Relaxed structures from a DFT study of SiH2Cl2 adsorbed on Si-terminated NiSi2(111) precovered with 5.2 CH2CHCH2 per nm²

They can include metastable forms and reference structures, such as a clean host or a free molecule. Learned potentials proposed many of the starting structures, and made any amorphous part.

A slab (C18Cl2H32Ni36Si73), relaxed in rev-vdW-DF2 with the first 54 atoms held:
161
Lattice="11.5344 0 0 -5.7672 9.9891 0 0 0 32.5" pbc="T T F"
Si 0 2.22 6
Si 3.845 2.22 6
Si 7.69 2.22 6
Si -1.922 5.55 6
Si 1.922 5.55 6
Si 5.767 5.55 6
Si -3.845 8.879 6
Si 0 8.879 6
Si 3.845 8.879 6
Ni 1.922 1.11 6.785
Ni 5.767 1.11 6.785
Ni 9.612 1.11 6.785
Ni 0 4.44 6.785
Ni 3.845 4.44 6.785
Ni 7.69 4.44 6.785
Ni -1.922 7.769 6.785
Ni 1.922 7.769 6.785
Ni 5.767 7.769 6.785
Si 0 0 7.57
Si 3.845 0 7.57
Si 7.69 0 7.57
Si -1.922 3.33 7.57
Si 1.922 3.33 7.57
Si 5.767 3.33 7.57
Si -3.845 6.659 7.57
Si 0 6.659 7.57
Si 3.845 6.659 7.57
Si 1.922 1.11 9.139
Si 5.767 1.11 9.139
Si 9.612 1.11 9.139
Si 0 4.44 9.139
Si 3.845 4.44 9.139
Si 7.69 4.44 9.139
Si -1.922 7.769 9.139
Si 1.922 7.769 9.139
Si 5.767 7.769 9.139
Ni 0 0 9.924
Ni 3.845 0 9.924
Ni 7.69 0 9.924
Ni -1.922 3.33 9.924
Ni 1.922 3.33 9.924
Ni 5.767 3.33 9.924
Ni -3.845 6.659 9.924
Ni 0 6.659 9.924
Ni 3.845 6.659 9.924
Si 0 2.22 10.709
Si 3.845 2.22 10.709
Si 7.69 2.22 10.709
Si -1.922 5.55 10.709
Si 1.922 5.55 10.709
Si 5.767 5.55 10.709
Si -3.845 8.879 10.709
Si 0 8.879 10.709
Si 3.845 8.879 10.709
Si 3.858 0.009 12.297
Si 7.697 0.003 12.286
Si -1.9 3.334 12.287
Si 1.941 3.313 12.29
Si 5.786 3.335 12.299
Si -3.806 6.646 12.295
Si 3.886 6.616 12.293
Si 0.026 6.65 12.3
Si -5.742 9.966 12.284
Ni 0.008 2.198 13.002
Ni 7.711 2.229 13.029
Ni -1.878 5.543 13.048
Ni 3.856 8.842 12.993
Ni -3.823 8.864 13.023
Ni 0.008 8.891 13.047
Ni 3.863 2.241 13.056
Ni 1.958 5.514 13.055
Ni 5.821 5.544 13.072
Si 1.925 7.736 13.722
Si 1.935 1.096 13.805
Si 5.777 1.129 13.817
Si 9.632 1.087 13.768
Si 0.033 4.392 13.842
Si -1.921 7.764 13.809
Si 5.801 7.775 13.843
Si 7.74 4.433 13.854
Si 3.888 4.455 13.904
Si 3.799 8.822 15.346
Si 0.029 2.087 15.432
Si 7.779 2.205 15.464
Si 3.911 2.305 15.527
Si -1.812 5.512 15.503
Si 5.907 5.603 15.521
Si -0.032 8.892 15.496
Si 1.982 5.442 15.552
Si -3.833 8.915 15.558
Ni 1.869 7.719 15.942
Ni 9.626 1 16.01
Ni 2.034 1.155 16.033
Ni -1.913 7.737 16.042
Ni 5.827 1.131 16.062
Ni 0.073 4.335 16.09
Ni 7.819 4.418 16.122
Ni 5.751 7.862 16.108
Ni 4.015 4.532 16.212
Si 1.925 9.933 16.826
Si 3.874 0.031 16.939
Si 5.918 3.294 16.904
Si 0.036 6.583 16.878
Si 3.825 6.762 16.851
Si -1.816 3.194 16.951
Si -3.808 6.685 16.966
Si 1.279 2.918 17.489
Si 4.959 9.617 17.586
C 3.937 4.137 18.269
H 3.256 2.141 18.601
C 2.841 3.16 18.586
H 1.301 0.389 18.672
C 5.33 3.654 18.673
H 3.704 5.091 18.742
H -1.279 5.928 18.723
C 3.568 7.313 18.67
C 2.242 9.528 18.666
C 0.24 0.637 18.84
C 0.072 2.17 18.828
C -1.362 2.744 18.774
C -0.299 6.442 18.772
C 3.61 8.839 18.793
C -1.679 9.581 18.838
H 6.252 6.46 18.85
C 7.31 6.772 18.869
H -2.268 8.65 18.897
H -0.616 9.297 18.856
H 5.95 4.453 19.098
H 2.637 6.893 19.079
H 1.433 8.906 19.089
H 8.001 0.499 19.214
H 9.416 2.058 19.193
H -0.506 7.432 19.195
H -4.226 7.833 19.171
H 0.903 4.692 19.334
H 4.394 6.891 19.27
H 5.331 2.793 19.357
H -1.403 3.671 19.371
H 2.486 3.34 19.621
H 8.095 4.852 19.603
C 0.59 5.68 19.68
H -0.029 0.222 19.831
H 0.514 2.535 19.776
C 8.062 5.925 19.833
H 4.001 9.067 19.801
C 3.797 0.425 20.036
H 2.746 0.661 20.235
H 5.782 0.603 20.776
C 4.721 0.83 20.917
C 0.996 6.097 20.886
C -2.864 6.367 20.942
H 5.377 5.224 21.147
H -2.859 7.428 21.209
H 0.712 7.078 21.277
H 1.635 5.479 21.519
H -2.32 5.688 21.602
H 4.449 1.401 21.806
Cl 5.479 7.974 22.067
Si 5.498 5.944 22.434
H 6.707 5.607 23.218
Cl 3.851 5.455 23.576

A slab (C18Cl2H32Ni36Si73), relaxed in rev-vdW-DF2 with the first 54 atoms held:
161
Lattice="11.5344 0 0 -5.7672 9.9891 0 0 0 32.5" pbc="T T F"
Si 0 2.22 6
Si 3.845 2.22 6
Si 7.69 2.22 6
Si -1.922 5.55 6
Si 1.922 5.55 6
Si 5.767 5.55 6
Si -3.845 8.879 6
Si 0 8.879 6
Si 3.845 8.879 6
Ni 1.922 1.11 6.785
Ni 5.767 1.11 6.785
Ni 9.612 1.11 6.785
Ni 0 4.44 6.785
Ni 3.845 4.44 6.785
Ni 7.69 4.44 6.785
Ni -1.922 7.769 6.785
Ni 1.922 7.769 6.785
Ni 5.767 7.769 6.785
Si 0 0 7.57
Si 3.845 0 7.57
Si 7.69 0 7.57
Si -1.922 3.33 7.57
Si 1.922 3.33 7.57
Si 5.767 3.33 7.57
Si -3.845 6.659 7.57
Si 0 6.659 7.57
Si 3.845 6.659 7.57
Si 1.922 1.11 9.139
Si 5.767 1.11 9.139
Si 9.612 1.11 9.139
Si 0 4.44 9.139
Si 3.845 4.44 9.139
Si 7.69 4.44 9.139
Si -1.922 7.769 9.139
Si 1.922 7.769 9.139
Si 5.767 7.769 9.139
Ni 0 0 9.924
Ni 3.845 0 9.924
Ni 7.69 0 9.924
Ni -1.922 3.33 9.924
Ni 1.922 3.33 9.924
Ni 5.767 3.33 9.924
Ni -3.845 6.659 9.924
Ni 0 6.659 9.924
Ni 3.845 6.659 9.924
Si 0 2.22 10.709
Si 3.845 2.22 10.709
Si 7.69 2.22 10.709
Si -1.922 5.55 10.709
Si 1.922 5.55 10.709
Si 5.767 5.55 10.709
Si -3.845 8.879 10.709
Si 0 8.879 10.709
Si 3.845 8.879 10.709
Si 7.722 0.004 12.296
Si -1.899 3.337 12.293
Si 1.958 3.308 12.274
Si 5.797 3.331 12.299
Si -3.838 6.657 12.323
Si 0.01 6.663 12.281
Si 3.895 6.655 12.286
Si -5.708 9.966 12.303
Si -1.909 9.961 12.302
Ni 0.038 2.203 13.01
Ni 3.872 2.192 13.012
Ni 1.951 5.542 12.98
Ni -1.902 5.562 13.024
Ni 0.024 8.877 13.025
Ni 3.903 8.865 13.036
Ni 7.718 2.233 13.052
Ni 5.776 5.547 13.102
Ni -3.815 8.858 13.114
Si 9.649 1.096 13.747
Si 0.027 4.444 13.748
Si 1.955 7.751 13.713
Si 5.787 1.106 13.808
Si 3.848 4.402 13.77
Si 1.969 1.107 13.86
Si 7.728 4.459 13.851
Si -1.881 7.759 13.879
Si 5.8 7.767 13.957
Si 0.066 2.225 15.396
Si 2.031 5.535 15.36
Si 3.935 2.23 15.505
Si 7.738 2.221 15.504
Si -1.838 5.553 15.508
Si 0.071 8.853 15.485
Si 3.951 8.914 15.51
Si 5.909 5.645 15.639
Si -3.743 8.932 15.626
Ni 2.022 7.814 15.915
Ni 5.842 1.063 16.047
Ni 9.681 1.147 15.977
Ni 0.105 4.441 15.978
Ni 4.045 4.462 15.988
Ni 1.997 1.222 16.126
Ni 7.793 4.447 16.11
Ni -1.805 7.744 16.147
Ni 5.84 7.85 16.26
Si 2.008 9.967 16.849
Si -1.803 3.333 16.866
Si 5.886 3.297 16.925
Si 0.229 6.6 16.902
Si 3.937 0.021 16.981
Si 0.055 0.155 17
Si 3.63 6.537 17.012
Si -3.723 6.682 17.061
Si 1.344 3.157 17.5
H 3.564 3.892 18.373
C 2.544 4.237 18.584
C 2.526 5.788 18.556
C 1.102 6.395 18.622
C -1.295 3.147 18.704
C 7.936 0.036 18.769
C -0.014 0.894 18.787
C 0.067 2.43 18.812
C 5.74 2.914 18.82
H 3.929 8.661 18.833
H 4.787 2.358 18.872
H -3.165 9.352 18.863
C -2.239 9.957 18.875
H 8.306 1.063 18.951
H 6.527 2.177 19.036
C -3.653 6.551 18.997
H -1.213 4.181 19.088
H 1.149 7.391 19.087
H 3.237 0.979 19.21
H 7.815 5.464 19.174
H 1.165 9.976 19.218
H 0.852 0.467 19.317
H 10.631 0.538 19.327
H 9.456 2.648 19.303
H 0.471 5.761 19.274
H -2.655 6.881 19.328
H 5.776 7.058 19.39
C 3.092 9.045 19.43
H 3.059 6.132 19.462
H -0.903 8.339 19.538
H 2.324 3.908 19.622
H 5.123 4.866 19.673
C 6.798 7.253 19.741
H 0.507 2.705 19.79
C 5.762 3.993 19.845
C -1.262 9.342 19.807
C 2.969 8.624 20.694
C -4.559 8.087 20.773
C -0.822 9.907 20.938
C 6.492 3.943 20.965
H 3.68 7.918 21.13
H 4.62 0.916 21.244
H 7.135 3.085 21.184
H -3.563 8.326 21.155
H -2.176 4.942 21.307
H 6.127 8.569 21.265
H 2.158 8.969 21.339
H -0.122 9.39 21.597
H 6.471 4.757 21.693
Cl 0.6 4.837 22.109
Cl 9.961 2.267 22.256
Si -1.375 4.312 22.382
H -1.781 4.735 23.743

A slab (C18Cl2H32Ni36Si73), relaxed in rev-vdW-DF2 with the first 54 atoms held:
161
Lattice="11.5344 0 0 -5.7672 9.9891 0 0 0 32.5" pbc="T T F"
Si 0 2.22 6
Si 3.845 2.22 6
Si 7.69 2.22 6
Si -1.922 5.55 6
Si 1.922 5.55 6
Si 5.767 5.55 6
Si -3.845 8.879 6
Si 0 8.879 6
Si 3.845 8.879 6
Ni 1.922 1.11 6.785
Ni 5.767 1.11 6.785
Ni 9.612 1.11 6.785
Ni 0 4.44 6.785
Ni 3.845 4.44 6.785
Ni 7.69 4.44 6.785
Ni -1.922 7.769 6.785
Ni 1.922 7.769 6.785
Ni 5.767 7.769 6.785
Si 0 0 7.57
Si 3.845 0 7.57
Si 7.69 0 7.57
Si -1.922 3.33 7.57
Si 1.922 3.33 7.57
Si 5.767 3.33 7.57
Si -3.845 6.659 7.57
Si 0 6.659 7.57
Si 3.845 6.659 7.57
Si 1.922 1.11 9.139
Si 5.767 1.11 9.139
Si 9.612 1.11 9.139
Si 0 4.44 9.139
Si 3.845 4.44 9.139
Si 7.69 4.44 9.139
Si -1.922 7.769 9.139
Si 1.922 7.769 9.139
Si 5.767 7.769 9.139
Ni 0 0 9.924
Ni 3.845 0 9.924
Ni 7.69 0 9.924
Ni -1.922 3.33 9.924
Ni 1.922 3.33 9.924
Ni 5.767 3.33 9.924
Ni -3.845 6.659 9.924
Ni 0 6.659 9.924
Ni 3.845 6.659 9.924
Si 0 2.22 10.709
Si 3.845 2.22 10.709
Si 7.69 2.22 10.709
Si -1.922 5.55 10.709
Si 1.922 5.55 10.709
Si 5.767 5.55 10.709
Si -3.845 8.879 10.709
Si 0 8.879 10.709
Si 3.845 8.879 10.709
Si 3.858 0.009 12.297
Si 7.697 0.003 12.286
Si -1.9 3.333 12.287
Si 1.941 3.312 12.29
Si 5.787 3.334 12.299
Si -3.806 6.645 12.295
Si 0.026 6.65 12.3
Si 3.886 6.615 12.293
Si -5.741 9.966 12.284
Ni 0.008 2.198 13.002
Ni 7.712 2.229 13.028
Ni -1.878 5.543 13.049
Ni 3.856 8.842 12.993
Ni -3.822 8.863 13.023
Ni 0.009 8.891 13.047
Ni 3.863 2.24 13.056
Ni 1.958 5.513 13.055
Ni 5.821 5.543 13.072
Si 1.926 7.735 13.721
Si 1.936 1.096 13.804
Si 5.777 1.129 13.817
Si 9.632 1.087 13.767
Si 0.033 4.392 13.843
Si -1.921 7.764 13.81
Si 5.802 7.775 13.843
Si 7.74 4.432 13.854
Si 3.888 4.454 13.904
Si 3.8 8.821 15.345
Si 0.03 2.087 15.432
Si 7.779 2.203 15.464
Si 3.911 2.304 15.527
Si -1.812 5.511 15.504
Si 5.908 5.601 15.52
Si -0.031 8.891 15.496
Si 1.982 5.441 15.552
Si -3.831 8.914 15.558
Ni 1.87 7.718 15.941
Ni 9.627 0.998 16.01
Ni 2.035 1.153 16.033
Ni -1.911 7.736 16.043
Ni 5.827 1.13 16.062
Ni 0.073 4.334 16.091
Ni 7.82 4.416 16.122
Ni 5.753 7.86 16.108
Ni 4.016 4.531 16.211
Si 1.927 9.932 16.825
Si 3.875 0.03 16.939
Si 5.918 3.292 16.904
Si 0.039 6.582 16.879
Si 3.826 6.761 16.851
Si -1.815 3.193 16.951
Si -3.808 6.684 16.966
Si 1.28 2.916 17.488
Si 4.96 9.615 17.585
C 3.936 4.135 18.268
H 3.255 2.14 18.604
C 2.841 3.159 18.586
H 1.303 0.387 18.67
C 5.33 3.653 18.672
H 3.703 5.09 18.741
H -1.279 5.964 18.738
C 3.569 7.312 18.669
C 2.244 9.528 18.666
C 0.241 0.635 18.839
C 0.072 2.167 18.828
C -1.362 2.742 18.774
C -0.285 6.45 18.776
C 3.612 8.838 18.792
C -1.676 9.581 18.839
H 6.254 6.461 18.852
C 7.314 6.767 18.87
H -2.258 8.646 18.898
H -0.611 9.304 18.856
H 5.949 4.452 19.098
H 2.637 6.891 19.078
H 1.435 8.908 19.09
H 8.004 0.499 19.212
H 9.416 2.055 19.192
H -0.461 7.446 19.201
H -4.216 7.827 19.175
H 0.871 4.668 19.325
H 4.394 6.889 19.27
H 5.331 2.792 19.356
H -1.403 3.668 19.371
H 2.484 3.342 19.62
H 8.091 4.84 19.594
C 0.591 5.663 19.675
H -0.027 0.219 19.83
H 0.515 2.531 19.776
C 8.063 5.913 19.829
H 4.003 9.065 19.8
C 3.796 0.423 20.036
H 2.744 0.656 20.234
H 5.78 0.608 20.778
C 4.718 0.831 20.919
C 1.02 6.065 20.878
C -2.858 6.347 20.939
H 5.373 5.217 21.148
H -2.846 7.407 21.21
H 0.77 7.054 21.275
H 1.648 5.427 21.503
H -2.316 5.662 21.594
H 4.443 1.402 21.807
Cl 5.483 7.965 22.07
Si 5.5 5.936 22.435
H 6.711 5.596 23.213
Cl 3.857 5.449 23.584

A slab (C18Cl2H32Ni36Si73), relaxed in rev-vdW-DF2 with the first 54 atoms held:
161
Lattice="11.5344 0 0 -5.7672 9.9891 0 0 0 32.5" pbc="T T F"
Si 0 2.22 6
Si 3.845 2.22 6
Si 7.69 2.22 6
Si -1.922 5.55 6
Si 1.922 5.55 6
Si 5.767 5.55 6
Si -3.845 8.879 6
Si 0 8.879 6
Si 3.845 8.879 6
Ni 1.922 1.11 6.785
Ni 5.767 1.11 6.785
Ni 9.612 1.11 6.785
Ni 0 4.44 6.785
Ni 3.845 4.44 6.785
Ni 7.69 4.44 6.785
Ni -1.922 7.769 6.785
Ni 1.922 7.769 6.785
Ni 5.767 7.769 6.785
Si 0 0 7.57
Si 3.845 0 7.57
Si 7.69 0 7.57
Si -1.922 3.33 7.57
Si 1.922 3.33 7.57
Si 5.767 3.33 7.57
Si -3.845 6.659 7.57
Si 0 6.659 7.57
Si 3.845 6.659 7.57
Si 1.922 1.11 9.139
Si 5.767 1.11 9.139
Si 9.612 1.11 9.139
Si 0 4.44 9.139
Si 3.845 4.44 9.139
Si 7.69 4.44 9.139
Si -1.922 7.769 9.139
Si 1.922 7.769 9.139
Si 5.767 7.769 9.139
Ni 0 0 9.924
Ni 3.845 0 9.924
Ni 7.69 0 9.924
Ni -1.922 3.33 9.924
Ni 1.922 3.33 9.924
Ni 5.767 3.33 9.924
Ni -3.845 6.659 9.924
Ni 0 6.659 9.924
Ni 3.845 6.659 9.924
Si 0 2.22 10.709
Si 3.845 2.22 10.709
Si 7.69 2.22 10.709
Si -1.922 5.55 10.709
Si 1.922 5.55 10.709
Si 5.767 5.55 10.709
Si -3.845 8.879 10.709
Si 0 8.879 10.709
Si 3.845 8.879 10.709
Si 7.722 0.004 12.296
Si -1.9 3.338 12.294
Si 1.958 3.309 12.274
Si 5.797 3.331 12.299
Si -3.839 6.657 12.323
Si 0.01 6.663 12.281
Si 3.895 6.655 12.286
Si -5.708 9.966 12.303
Si -1.908 9.961 12.302
Ni 0.038 2.204 13.01
Ni 3.873 2.192 13.013
Ni 1.951 5.541 12.981
Ni -1.903 5.562 13.025
Ni 0.025 8.877 13.024
Ni 3.902 8.865 13.035
Ni 7.719 2.233 13.052
Ni 5.776 5.547 13.101
Ni -3.815 8.858 13.115
Si 9.649 1.095 13.746
Si 0.026 4.444 13.749
Si 1.955 7.751 13.714
Si 5.788 1.106 13.808
Si 3.849 4.401 13.772
Si 1.969 1.108 13.858
Si 7.727 4.459 13.852
Si -1.88 7.76 13.879
Si 5.8 7.766 13.955
Si 0.063 2.226 15.395
Si 2.03 5.532 15.361
Si 3.937 2.229 15.507
Si 7.737 2.223 15.505
Si -1.839 5.555 15.51
Si 0.074 8.852 15.484
Si 3.949 8.912 15.508
Si 5.906 5.646 15.64
Si -3.741 8.933 15.626
Ni 2.023 7.809 15.916
Ni 5.843 1.061 16.048
Ni 9.679 1.146 15.975
Ni 0.102 4.441 15.98
Ni 4.044 4.46 15.991
Ni 1.997 1.224 16.123
Ni 7.789 4.449 16.111
Ni -1.802 7.747 16.146
Ni 5.841 7.851 16.256
Si 2.01 9.963 16.847
Si -1.806 3.333 16.866
Si 5.884 3.297 16.929
Si 0.229 6.599 16.909
Si 3.938 0.022 16.982
Si 0.057 0.154 16.993
Si 3.627 6.532 17.016
Si -3.721 6.686 17.058
Si 1.347 3.16 17.496
H 3.561 3.887 18.417
C 2.538 4.237 18.601
C 2.525 5.787 18.563
C 1.101 6.393 18.632
C -1.301 3.14 18.703
C 7.938 0.027 18.767
C -0.011 0.892 18.779
C 0.063 2.428 18.801
C 5.754 2.89 18.824
H 3.941 8.665 18.843
H 8.304 1.055 18.947
H 4.781 2.374 18.892
H -3.165 9.362 18.869
C -2.247 9.979 18.875
H 6.518 2.12 18.997
C -3.635 6.58 18.992
H -1.228 4.166 19.108
H 1.147 7.391 19.093
H 3.215 1.003 19.191
H 7.885 5.494 19.186
H 1.166 9.964 19.216
H 0.856 0.469 19.311
H 10.633 0.531 19.314
H 9.451 2.629 19.294
H 0.469 5.759 19.285
H -2.654 6.96 19.318
H 5.773 7 19.378
C 3.095 9.041 19.433
H 3.062 6.133 19.466
H 2.292 3.917 19.636
H -0.907 8.383 19.588
C 6.785 7.242 19.728
H 0.518 2.713 19.768
H 5.166 4.791 19.796
C -1.268 9.393 19.826
C 5.86 3.946 19.864
C 2.961 8.613 20.693
C -4.608 8.093 20.751
C 4.936 0.003 20.94
C 6.736 3.913 20.876
H 7.444 3.086 20.984
H 3.67 7.909 21.135
H -3.624 8.375 21.135
H 4.61 1.01 21.216
H 6.059 8.543 21.238
H 2.135 8.946 21.327
H 10.26 1.685 21.566
H 6.785 4.714 21.615
H -0.132 9.497 21.616
Cl -0.415 4.403 22.105
Cl 1.541 1.657 22.258
Si -0.37 2.383 22.509
H -0.75 2.193 23.929

A slab (C18Cl2H32Ni36Si73), relaxed in rev-vdW-DF2 with the first 54 atoms held:
161
Lattice="11.5344 0 0 -5.7672 9.9891 0 0 0 32.5" pbc="T T F"
Si 0 2.22 6
Si 3.845 2.22 6
Si 7.69 2.22 6
Si -1.922 5.55 6
Si 1.922 5.55 6
Si 5.767 5.55 6
Si -3.845 8.879 6
Si 0 8.879 6
Si 3.845 8.879 6
Ni 1.922 1.11 6.785
Ni 5.767 1.11 6.785
Ni 9.612 1.11 6.785
Ni 0 4.44 6.785
Ni 3.845 4.44 6.785
Ni 7.69 4.44 6.785
Ni -1.922 7.769 6.785
Ni 1.922 7.769 6.785
Ni 5.767 7.769 6.785
Si 0 0 7.57
Si 3.845 0 7.57
Si 7.69 0 7.57
Si -1.922 3.33 7.57
Si 1.922 3.33 7.57
Si 5.767 3.33 7.57
Si -3.845 6.659 7.57
Si 0 6.659 7.57
Si 3.845 6.659 7.57
Si 1.922 1.11 9.139
Si 5.767 1.11 9.139
Si 9.612 1.11 9.139
Si 0 4.44 9.139
Si 3.845 4.44 9.139
Si 7.69 4.44 9.139
Si -1.922 7.769 9.139
Si 1.922 7.769 9.139
Si 5.767 7.769 9.139
Ni 0 0 9.924
Ni 3.845 0 9.924
Ni 7.69 0 9.924
Ni -1.922 3.33 9.924
Ni 1.922 3.33 9.924
Ni 5.767 3.33 9.924
Ni -3.845 6.659 9.924
Ni 0 6.659 9.924
Ni 3.845 6.659 9.924
Si 0 2.22 10.709
Si 3.845 2.22 10.709
Si 7.69 2.22 10.709
Si -1.922 5.55 10.709
Si 1.922 5.55 10.709
Si 5.767 5.55 10.709
Si -3.845 8.879 10.709
Si 0 8.879 10.709
Si 3.845 8.879 10.709
Si 3.856 0.007 12.297
Si 7.696 0.004 12.287
Si -1.903 3.335 12.287
Si 1.938 3.312 12.289
Si 5.783 3.334 12.299
Si -3.809 6.644 12.295
Si 3.884 6.615 12.293
Si 0.024 6.652 12.299
Si -5.744 9.965 12.284
Ni 0.005 2.198 13.001
Ni 7.709 2.232 13.031
Ni -1.881 5.544 13.047
Ni 3.855 8.841 12.995
Ni -3.826 8.861 13.023
Ni 0.007 8.892 13.049
Ni 3.859 2.238 13.056
Ni 1.954 5.513 13.053
Ni 5.817 5.541 13.07
Si 1.923 7.734 13.722
Si 1.931 1.094 13.801
Si 5.775 1.131 13.819
Si 9.628 1.087 13.766
Si 0.028 4.393 13.839
Si -1.923 7.764 13.813
Si 5.8 7.771 13.847
Si 7.737 4.436 13.861
Si 3.885 4.455 13.901
Si 3.798 8.818 15.347
Si 0.021 2.085 15.429
Si 7.775 2.211 15.468
Si 3.905 2.307 15.526
Si 1.972 5.442 15.548
Si -1.819 5.517 15.5
Si 5.902 5.601 15.526
Si -0.033 8.897 15.497
Si -3.836 8.909 15.559
Ni 1.865 7.717 15.943
Ni 9.619 0.997 16.007
Ni 2.027 1.151 16.028
Ni -1.912 7.74 16.046
Ni 5.825 1.139 16.064
Ni 0.062 4.335 16.087
Ni 7.814 4.426 16.133
Ni 5.75 7.853 16.113
Ni 4.002 4.534 16.206
Si 1.921 9.933 16.826
Si 3.872 0.039 16.931
Si -1.827 3.196 16.949
Si 5.91 3.299 16.91
Si 0.033 6.58 16.878
Si 3.821 6.76 16.854
Si -3.801 6.688 16.994
Si 1.261 2.915 17.483
Si 4.953 9.614 17.582
C 3.9 4.146 18.258
H 3.249 2.14 18.582
C 2.822 3.154 18.575
H 1.299 0.392 18.664
C 5.297 3.686 18.667
H 3.648 5.096 18.732
H -1.287 5.938 18.724
C 3.574 7.312 18.673
C 2.237 9.523 18.666
C 0.236 0.634 18.833
C 0.058 2.165 18.821
C -1.377 2.732 18.764
C -0.3 6.44 18.774
C 3.608 8.838 18.794
C -1.694 9.594 18.831
C 7.317 6.853 18.907
H -2.305 8.678 18.882
H -0.638 9.287 18.852
H 6.343 6.344 18.958
H -4.425 7.929 19.033
H 5.902 4.507 19.067
H 2.65 6.887 19.095
H 1.429 8.897 19.084
H 7.992 0.491 19.217
H 9.401 2.042 19.178
H -0.483 7.438 19.191
H 0.847 4.66 19.35
H 4.412 6.894 19.258
H 5.311 2.844 19.375
H -1.433 3.658 19.36
H 2.468 3.323 19.613
C 0.573 5.663 19.684
H -0.031 0.219 19.824
H 0.498 2.532 19.769
H 4 9.071 19.801
C 3.795 0.44 20.03
C -3.306 6.369 19.978
H 2.747 0.68 20.236
H 7.619 4.328 20.163
H -2.608 7.112 20.381
C 8.264 5.138 20.512
H 5.787 0.61 20.755
C 4.728 0.841 20.904
C 1.005 6.081 20.881
H 5.165 5.484 21.159
H -2.563 4.897 21.307
H 0.76 7.076 21.265
H 1.628 5.449 21.516
H 4.465 1.413 21.795
Cl 5.855 8.169 22.023
Si 5.474 6.183 22.428
H 6.617 5.618 23.177
Cl 3.801 6.059 23.628

A slab (C18Cl2H32Ni36Si73), relaxed in rev-vdW-DF2 with the first 54 atoms held:
161
Lattice="11.5344 0 0 -5.7672 9.9891 0 0 0 32.5" pbc="T T F"
Si 0 2.22 6
Si 3.845 2.22 6
Si 7.69 2.22 6
Si -1.922 5.55 6
Si 1.922 5.55 6
Si 5.767 5.55 6
Si -3.845 8.879 6
Si 0 8.879 6
Si 3.845 8.879 6
Ni 1.922 1.11 6.785
Ni 5.767 1.11 6.785
Ni 9.612 1.11 6.785
Ni 0 4.44 6.785
Ni 3.845 4.44 6.785
Ni 7.69 4.44 6.785
Ni -1.922 7.769 6.785
Ni 1.922 7.769 6.785
Ni 5.767 7.769 6.785
Si 0 0 7.57
Si 3.845 0 7.57
Si 7.69 0 7.57
Si -1.922 3.33 7.57
Si 1.922 3.33 7.57
Si 5.767 3.33 7.57
Si -3.845 6.659 7.57
Si 0 6.659 7.57
Si 3.845 6.659 7.57
Si 1.922 1.11 9.139
Si 5.767 1.11 9.139
Si 9.612 1.11 9.139
Si 0 4.44 9.139
Si 3.845 4.44 9.139
Si 7.69 4.44 9.139
Si -1.922 7.769 9.139
Si 1.922 7.769 9.139
Si 5.767 7.769 9.139
Ni 0 0 9.924
Ni 3.845 0 9.924
Ni 7.69 0 9.924
Ni -1.922 3.33 9.924
Ni 1.922 3.33 9.924
Ni 5.767 3.33 9.924
Ni -3.845 6.659 9.924
Ni 0 6.659 9.924
Ni 3.845 6.659 9.924
Si 0 2.22 10.709
Si 3.845 2.22 10.709
Si 7.69 2.22 10.709
Si -1.922 5.55 10.709
Si 1.922 5.55 10.709
Si 5.767 5.55 10.709
Si -3.845 8.879 10.709
Si 0 8.879 10.709
Si 3.845 8.879 10.709
Si 7.723 0.003 12.296
Si -1.897 3.336 12.294
Si 1.959 3.307 12.274
Si 5.8 3.331 12.299
Si -3.837 6.657 12.324
Si 0.01 6.662 12.28
Si 3.897 6.654 12.286
Si -5.707 9.966 12.303
Si -1.907 9.961 12.302
Ni 0.04 2.203 13.011
Ni 3.875 2.192 13.012
Ni 1.952 5.54 12.98
Ni -1.902 5.56 13.024
Ni 0.025 8.875 13.025
Ni 3.904 8.864 13.036
Ni 7.721 2.232 13.052
Ni 5.779 5.547 13.104
Ni -3.814 8.86 13.114
Si 0.028 4.442 13.75
Si 1.956 7.75 13.707
Si 5.79 1.105 13.807
Si 9.652 1.096 13.751
Si 3.85 4.401 13.77
Si 1.972 1.108 13.862
Si 7.73 4.457 13.855
Si -1.881 7.757 13.877
Si 5.803 7.767 13.956
Si 0.072 2.226 15.399
Si 2.035 5.533 15.357
Si 3.942 2.229 15.504
Si 7.745 2.218 15.505
Si -1.837 5.548 15.509
Si 0.072 8.849 15.485
Si 3.955 8.916 15.508
Si 5.914 5.645 15.641
Si -3.74 8.933 15.626
Ni 2.028 7.813 15.907
Ni 5.848 1.058 16.046
Ni 9.689 1.148 15.981
Ni 0.107 4.441 15.981
Ni 4.052 4.46 15.987
Ni 2.005 1.224 16.128
Ni 7.794 4.441 16.116
Ni -1.804 7.739 16.143
Ni 5.843 7.853 16.258
Si 2.015 9.964 16.846
Si -1.797 3.333 16.883
Si 5.889 3.289 16.929
Si 0.233 6.6 16.897
Si 3.943 0.017 16.979
Si 0.064 0.158 17.004
Si 3.643 6.541 16.999
Si -3.72 6.682 17.061
Si 1.353 3.162 17.499
H 3.575 3.902 18.388
C 2.539 5.801 18.543
C 2.552 4.252 18.576
C 1.116 6.408 18.614
C -1.285 3.144 18.722
C 7.954 0.024 18.764
C 0.013 0.898 18.793
C 0.083 2.435 18.818
C 5.737 2.885 18.824
H 3.962 8.669 18.801
H 8.313 1.053 18.949
H 4.758 2.379 18.882
H -3.161 9.358 18.862
C -2.21 9.923 18.876
H 6.49 2.108 19.017
C -3.665 6.552 18.995
H -1.212 4.172 19.123
H 1.164 7.406 19.073
H 3.319 0.944 19.25
H 7.798 5.465 19.17
H 1.186 9.946 19.221
H 0.891 0.48 19.311
H 10.668 0.535 19.345
H 9.473 2.631 19.32
H 0.487 5.777 19.271
H -2.669 6.873 19.338
H 3.076 6.147 19.446
H 5.763 7.07 19.372
C 3.127 9.039 19.41
H -0.957 8.214 19.455
H 2.311 3.923 19.608
H 5.185 4.828 19.728
C 6.784 7.258 19.732
H 0.524 2.713 19.795
C -1.245 9.226 19.764
C 5.833 3.953 19.854
C 3.024 8.606 20.671
C -4.575 8.09 20.766
C 6.649 3.904 20.914
C -0.737 9.724 20.898
H 7.315 3.052 21.08
H 3.752 7.908 21.092
H 4.783 0.741 21.247
H -3.578 8.318 21.155
H 6.113 8.577 21.252
H 2.217 8.936 21.33
H -0.058 9.135 21.517
H 6.694 4.721 21.636
H 3.443 5.014 21.639
Cl 2.428 2.337 22.117
Cl 0.605 5.162 22.183
Si 2.466 4.353 22.535
H 2.785 4.522 23.973
